DFT results

TiAl (C2/m), Nb substituting for Ti, 1 in 18 | DFT-PBEsol | mean density of states in a window of roughly ±0.4 eV centred on EF 0.674 states/eV per atom
ditungsten boride (I4/mcm, #140), neutral O at an interstitial site, 24-atom simulation cell, -2% equibiaxial strain parallel to (001) | LAK | mean density of states in a window of roughly ±0.4 eV centred on EF 0.446 states/eV per atom
Sr5Si2Se (P4/mmm, #123) | DFT-PBE | mean density of states in a window of roughly ±0.4 eV centred on EF 0.673 states/eV per atom
Ta2VB6 (R-3m, #166), neutral native B interstitial, 36-site supercell | DFT-r2SCAN | mean density of states in a window of roughly ±0.4 eV centred on EF 0.366 states/eV per atom
NbMoSSe3 (P3m1, #156), As-for-S substitution (next to 3 Nb), substituted fraction x = 1/6 | DFT (LDA) | mean density of states in a window of roughly ±0.4 eV centred on EF 0.395 states/eV per atom
TiNbW2Al12 (I4/mmm) | DFT (LDA) | mean density of states in a window of roughly ±0.4 eV centred on EF 0.332 states/eV per atom
molybdenum mononitride (P63/mmc, #194), neutral vacancy on the Mo sublattice (site 2 of 2), 32-site supercell | DFT (LDA) | mean density of states in a window of roughly ±0.4 eV centred on EF 0.399 states/eV per atom
Nb2CN (Imma), neutral N-on-C antisite (site 2 of 2), 32-atom cell | DFT-r2SCAN | mean density of states in a window of roughly ±0.4 eV centred on EF 0.350 states/eV per atom
Nb3AlC2 (P63/mmc, #194) | DFT-PBE | mean density of states in a window of roughly ±0.4 eV centred on EF 0.302 states/eV per atom
WMo7N8 (Cm, #8) | DFT-PBEsol | mean density of states in a window of roughly ±0.4 eV centred on EF 0.398 states/eV per atom
InBP2 (P3m1), Si substituting for In, 25% Si | DFT-PBE (remark: doubtful) | mean density of states in a window of roughly ±0.4 eV centred on EF 0.204 states/eV per atom
CrNb3S6 (P6322, #182) | DFT (LDA) | mean density of states in a window of roughly ±0.4 eV centred on EF 0.299 states/eV per atom | spin polarisation in the vicinity of the Fermi level 36.82 % | maximum spin magnetic moment on a single atom 2.558 Bohr magnetons
HfSeTe (P3m1, #156), Br-for-Se substitution, substituted fraction x = 1/9 | DFT-PBEsol | mean density of states in a window of roughly ±0.4 eV centred on EF 0.260 states/eV per atom
Mo3CrN4 (P-6m2, #187) | r2SCAN+rVV10 (remark: doubtful) | mean density of states in a window of roughly ±0.4 eV centred on EF 0.511 states/eV per atom
Fe2SSe (P4/nmm, #129), Sb-for-Se substitution, doped with 12.5% antimony and biaxially strained by +1.5% in the (001) plane | rev-vdW-DF2 (remark: doubtful) | mean density of states in a window of roughly ±0.4 eV centred on EF 0.748 states/eV per atom
trirutile iron tellurate, neutral vacancy on the O sublattice (site 1 of 2), 36-site supercell | DFT-r2SCAN (remark: not the ground state) | mean density of states in a window of roughly ±0.4 eV centred on EF 0.216 states/eV per atom | spin polarisation in the vicinity of the Fermi level 7.60 % | total spin magnetic moment of the cell 38.23 Bohr magnetons | maximum spin magnetic moment on a single atom 3.903 Bohr magnetons
Ga4AlAs2Sb3 (R3m, #160), neutral vacancy on the Ga sublattice (site 1 of 4), 30-site supercell | DFT-r2SCAN | mean density of states in a window of roughly ±0.4 eV centred on EF 0.262 states/eV per atom
Ba2ZrTaO6 (Fm-3m), neutral Ba vacancy, 40-atom cell | AM05 (remark: doubtful) | mean density of states in a window of roughly ±0.4 eV centred on EF 0.143 states/eV per atom
Fe2SeTe (P-6m2, #187) | DFT-PBE | mean density of states in a window of roughly ±0.4 eV centred on EF 1.051 states/eV per atom | spin polarisation in the vicinity of the Fermi level -43.94 % | maximum spin magnetic moment on a single atom 2.231 Bohr magnetons
CoNi3Si8 (Cmmm, #65), neutral antisite Si on the Ni sublattice (site 1 of 2), 24-site supercell | DFT-PBE | mean density of states in a window of roughly ±0.4 eV centred on EF 0.280 states/eV per atom
CdGa2 (P-3m1, #164), Zn-for-Ga substitution, substituted fraction x = 1/18 | vdW-DF (remark: doubtful) | mean density of states in a window of roughly ±0.4 eV centred on EF 0.347 states/eV per atom
Si3C (R-3m, #166), B-for-C substitution, substituted fraction x = 1/8 | GFN1-xTB (tight binding) | mean density of states in a window of roughly ±0.4 eV centred on EF 0.131 states/eV per atom
V2MoRu (Fm-3m, #225), neutral vacancy on the Mo sublattice, 32-site supercell | DFT-r2SCAN | mean density of states in a window of roughly ±0.4 eV centred on EF 0.571 states/eV per atom
manganese telluride (P63/mmc, #194), Sb-for-Te substitution, substituted fraction x = 1/16 | DFT (LDA) | mean density of states in a window of roughly ±0.4 eV centred on EF 1.228 states/eV per atom | spin polarisation in the vicinity of the Fermi level -31.45 %
L12 LuPd3, Ti-for-Lu substitution, with 12.5% titanium | optB88-vdW (remark: doubtful) | mean density of states in a window of roughly ±0.4 eV centred on EF 0.429 states/eV per atom
CoNi2RuSi8 (P4/mmm, #123) | DFT-PBE | mean density of states in a window of roughly ±0.4 eV centred on EF 0.286 states/eV per atom | enthalpy of mixing ΔH_mix from the Pm-3m end members Ni3RuSi8 and Co3RuSi8 -8.768 meV/atom
NbMoN2 (Pmm2, #25) | DFT-PBEsol | mean density of states in a window of roughly ±0.4 eV centred on EF 0.388 states/eV per atom
SiSn (R-3m, #166), Al-for-Sn substitution, with 7.14% aluminum | DFT-PBEsol (remark: doubtful) | mean density of states in a window of roughly ±0.4 eV centred on EF 0.256 states/eV per atom
Pt4Si3Ge (Pm, #6) | DFT-PBE | mean density of states in a window of roughly ±0.4 eV centred on EF 0.263 states/eV per atom | enthalpy of mixing ΔH_mix from the Pnma end members PtSi and PtGe 4.168 meV/atom
FeRu (C2/m, #12) | DFT-PBEsol | mean density of states in a window of roughly ±0.4 eV centred on EF 1.132 states/eV per atom | directionally averaged bare plasma frequency 7.113 eV | product of resistivity and electron mean free path, averaged over directions 4.726 10⁻¹⁶ Ω m²
PdTeSe (P3m1, #156), neutral antisite Pd on the Se sublattice, 27-site supercell | DFT (LDA) | mean density of states in a window of roughly ±0.4 eV centred on EF 0.406 states/eV per atom
KAu5 (P6/mmm, #191), Sr-for-K substitution, substituted fraction x = 1/6 | DFT-PBE | mean density of states in a window of roughly ±0.4 eV centred on EF 0.249 states/eV per atom